Simulation summary

* 1T-PtS2 in P-3m1: MACE-MPA-0 (machine-learned potential) (remark: doubtful: it includes the strain energy of another functional's geometry) formation enthalpy -0.33 eV per atom [expt.: formation enthalpy -108.8 kJ/mol]